Simulation summary

## TiNbAlC(11-20) in No. 187, 4.6 Å thick layer
r2SCAN results
remark: doubtful: it includes the strain energy of another functional's geometry
surface energy γ: 2.63 J/m^2

## CeRuPO(100) in No. 129, 6.0 Å thick layer
MACE-MPA-0 (machine-learned potential) results
surface energy γ: 1.45 J/m^2

## AlB2-type lutetium diboride(11-20) in No. 191, 11.3 Å thick layer
PBEsol results
surface energy γ: 2.81 J/m^2

## Sc4AlN5 in C2/m, (100) surface, 13.6 Å film
SevenNet-0+D3(BJ) (machine-learned potential) results
surface energy γ: 3.62 J/m^2

## AlBAsSb(11-20) in No. 160, 7.8 Å thick layer
SevenNet-0 (machine-learned potential) results
surface energy γ: 0.19 J/m^2

## CdMgTe₂(11-20) in No. 156, 6.9 Å thick layer
LDA results
surface energy γ: 0.40 J/m^2

## Pb₂SSe(100) in No. 31, 4.3 Å thick layer
LDA results
remark: doubtful: it includes the strain energy of another functional's geometry
surface energy γ: 0.34 J/m^2

## Mg3RuC4 in Immm, (100) surface, 6.8 Å film
r2SCAN+D3(BJ) results
surface energy γ: 1.56 J/m^2

## B₂NP(11-20) in No. 160, 10.1 Å thick layer
PW91 results
remark: doubtful: it includes the strain energy of another functional's geometry
surface energy γ: 0.41 J/m^2

## Hf2NbN3 in Immm, (001) surface, 14.2 Å film
PBEsol results
surface energy γ: 3.00 J/m^2

## WPSb(010) in No. 36, 18.1 Å thick layer
r2SCAN+rVV10 results
remark: doubtful: it includes the strain energy of another functional's geometry
surface energy γ: 1.26 J/m^2

## cesium hexafluoroarsenate (CsAsF₆) in No. 148, (11-20)-oriented surface, 11.1 Å thick layer
LDA results
surface energy γ: 0.14 J/m^2

## MoGeSi(100) in No. 107, 4.9 Å thick layer
optB88-vdW results
remark: doubtful: it includes the strain energy of another functional's geometry
surface energy γ: 2.07 J/m^2

## Cu₂Al₃(10-11) in No. 166, 7.3 Å thick layer
PBE results
surface energy γ: 1.03 J/m^2

## PdNiGeSi(100) in No. 31, 5.2 Å thick layer
PW91 results
remark: doubtful: it includes the strain energy of another functional's geometry
surface energy γ: 1.21 J/m^2

## NiAg₃(110) in No. 123, 6.0 Å thick layer
SevenNet-l3i5 (machine-learned potential) results
surface energy γ: 0.92 J/m^2

## TiMo in Cmmm, (100) surface, 9.5 Å film
r2SCAN results
remark: doubtful: it includes the strain energy of another functional's geometry
surface energy γ: 2.64 J/m^2

## NiFe(11-20) in No. 187, 8.6 Å thick layer
r2SCAN results
remark: doubtful: it includes the strain energy of another functional's geometry
surface energy γ: 2.20 J/m^2

## BeTiB(11-20) in No. 187, 6.6 Å thick layer
PBE results
surface energy γ: 3.30 J/m^2

## Ta₂AsP(010) in No. 44, 8.5 Å thick layer
PET-MAD-S 1.6 (machine-learned potential) results
surface energy γ: 2.75 J/m^2

## zinc-blende mercury selenide(110) in No. 216, 4.3 Å thick layer
LDA results
remark: doubtful: it includes the strain energy of another functional's geometry
surface energy γ: 0.25 J/m^2

## wurtzite InP in P63mc, (10-10) surface, 7.1 Å film
PBE results
remark: doubtful: it includes the strain energy of another functional's geometry
surface energy γ: 0.51 J/m^2
lab value: InP (F-43m): surface energy = 0.86 J/m² (single crystal, (110) face, indentation bend fracture)

## zirconium nitride (ZrN) in No. 194, (10-10)-oriented surface, 11.0 Å thick layer
PBE results
remark: doubtful: it includes the strain energy of another functional's geometry
surface energy γ: 1.52 J/m^2

## Zr₂PtCu(110) in No. 123, 9.4 Å thick layer
EAM (force field) results
surface energy γ: 1.83 J/m^2

## Ga3P2As in Imm2, (010) surface, 17.5 Å film
r2SCAN results
remark: doubtful: it includes the strain energy of another functional's geometry
surface energy γ: 0.91 J/m^2

## monoclinic aluminum niobate(100), 11.7 Å thick layer
PET-MAD-S 1.6+D3(BJ) (machine-learned potential) results
surface energy γ: 1.72 J/m^2

## strontium hafnate (SrHfO₃) in No. 62, (001)-oriented surface, 5.7 Å thick layer
r2SCAN results
surface energy γ: 1.32 J/m^2

## LiAlO2 in P41212, (001) surface, 4.7 Å film
PBE results
remark: doubtful: it includes the strain energy of another functional's geometry
surface energy γ: 1.65 J/m^2

## CoAg(11-20) in No. 166, 9.5 Å thick layer
PBE results
surface energy γ: 1.01 J/m^2

## LaY(11-20) in No. 156, 3.7 Å thick layer
SevenNet-0 (machine-learned potential) results
surface energy γ: 0.62 J/m^2

## cinnabar (mercury sulfide) in No. 154, (10-10)-oriented surface, 8.3 Å thick layer
PBEsol results
surface energy γ: 0.64 J/m^2

## dhcp copper(0001), 6.3 Å thick layer
PBE+D4 results
remark: doubtful: it includes the strain energy of another functional's geometry
surface energy γ: 1.96 J/m^2
lab value: Cu (Fm-3m): mean surface energy = 1.725 J/m² (crystal-vapor)